First-principles data

- Li8Mn5O10 in P1: the RPA on the spins' coupling (on r²SCAN+U's orbitals) FM stabilisation energy in the random-phase approximation (RPA) -27 meV per magnetic atom
- Mg2MnF6 in P42/mnm: the RPA on the spins' coupling (on r²SCAN+U's orbitals) (remark: too small to rank the orders) FM stabilisation energy in the random-phase approximation (RPA) 0.0 meV per magnetic atom
- pseudobrookite CoTi2O5: the RPA on the spins' coupling (on r²SCAN+U's orbitals) FM stabilisation energy in the random-phase approximation (RPA) -12 meV per magnetic atom, J_RPA for the M–X–M superexchange path -5.8 meV
- monoclinic Ca6Co3FeO12 in C2: the RPA on the spins' coupling (on r²SCAN+U's orbitals) (remark: too small to rank the orders) FM stabilisation energy in the random-phase approximation (RPA) 1 meV per magnetic atom
- trigonal Na2MoF6 in P-31m: the RPA on the spins' coupling (on r²SCAN+U's orbitals) (remark: too small to rank the orders) FM stabilisation energy in the random-phase approximation (RPA) 0.0 meV per magnetic atom
- triclinic Fe9O10 in P-1: the RPA on the spins' coupling (on r²SCAN+U's orbitals) FM stabilisation energy in the random-phase approximation (RPA) -39 meV per magnetic atom
- orthorhombic CaVO3 in Pnma: the RPA on the spins' coupling (on r²SCAN+U's orbitals) FM stabilisation energy in the random-phase approximation (RPA) -37 meV per magnetic atom, J_RPA for the M–X–M superexchange path -18.3 meV
- V4O7 in P-1: the RPA on the spins' coupling (on r²SCAN+U's orbitals) (remark: too small to rank the orders) FM stabilisation energy in the random-phase approximation (RPA) -4 meV per magnetic atom